CdGaSc$_{2}$ [Fm$\bar{3}$m], on the lattice of Sc2ZnGa
functional: MACE-MPA-0 (machine-learned potential)
remark: without LO-TO splitting
maximum zone-center phonon frequency (no LO-TO splitting): 222 1/cm

AlAu$_{2}$Pt [I$\bar{4}$m2]
functional: DFT-HSE06
E$_{form}$: -0.42 eV atom⁻¹

HfIn$_{2}$Tl [I$\bar{4}$m2]
functional: DFT-PBEsol
remark: without LO-TO splitting
maximum zone-center phonon frequency (no LO-TO splitting): 150 1/cm

AlMg$_{3}$Zr$_{4}$ [P4/mmm]
functional: PBEsol+SOC
DOS within ~0.2 eV of E$_{F}$: 0.786 states/eV per atom

YScNb2O8 [P2]
functional: DFT-PBEsol
volume: 11.7 Å³/atom

Ru3As2 [P-3m1]
functional: DFT-HSE06
remark: without LO-TO splitting
maximum zone-center phonon frequency (no LO-TO splitting): 309 1/cm

CaF$_{6}$Re [R$\bar{3}$], +2% biaxial strain in the (11-20) plane
functional: DFT-HSE06
volume: 19.0 Å³/atom

CuInMgS$_{4}$Zn [I$\bar{4}$]
functional: DFT-PBEsol
hole conductivity effective mass (directional harmonic mean): 0.448 mₑ
modulus of rigidity (Hill average): 25.07 GPa
Young's modulus E in the Hill approximation: 67.34 GPa
maximum phonon frequency at Γ (simulation cell): 350.7 1/cm
formation energy referenced to the I$\bar{4}$2m phases of Mg$_{2}$CuInS$_{4}$ and Zn$_{2}$CuInS$_{4}$: 0.695 meV per atom
Hill-averaged Poisson ratio: 0.343

GaPOSeS2 [P1]
functional: DFT-r2SCAN
volume: 22.0 Å³/atom

Br$_{6}$IrLiRb$_{2}$ [P$\bar{3}$m1]
functional: DFT-PBEsol
volume: 29.6 Å³/atom

IrNb$_{6}$Pt [Pm$\bar{3}$]
functional: DFT-PBEsol
bulk modulus K: 234 GPa

AsGa [P6$_{3}$/mmc]
functional: DFT-r2SCAN
density: 6.283 g/cm^3
average nearest-neighbor distance: 2.675 Å
lattice parameter a: 3.736 Å
lattice parameter c: 6.324 Å
shortest interatomic distance involving Ga: 2.675 Å
measured: AsGa (zincblende, F-43m): density 5.3 g/cm³ (300 K)